Calculated properties

interstitial O near the a-Al2O3/a-In3GaZn2O8 interface, a-Al2O3, 2.9 Å from interface 2, neighbours 2 Al + 1 In at q = +2, 2 Al + 1 Zn at q = -2 by TASK (remark: one site in one model; one charge is only metastable; the glass itself may hold the carrier; includes a wider rearrangement of the stack; the defect moves or rebonds away from this site; its depth differs with its charge; the same calculation in HSE06 missed its lab check) => Fermi level above the amorphous In3GaZn2O8 VBM at which charge states +2 and +1 have equal formation energy -0.41 eV
substitutional N on an O site near the amorphous HfO2/amorphous In3GaZn2O8 interface, a-In3GaZn2O8 side, 2.6 Å from interface 1, local coordination 3 In + 1 Zn by r²SCAN (remark: one site in one model; a metastable level in HSE06; the glass itself may hold the carrier; includes a wider rearrangement of the stack; the same calculation in HSE06 missed its lab check) => Fermi level above the amorphous In3GaZn2O8 VBM at which charge states +2 and +1 have equal formation energy 0.73 eV, Fermi level above the amorphous In3GaZn2O8 VBM at which charge states +1 and 0 have equal formation energy 0.56 eV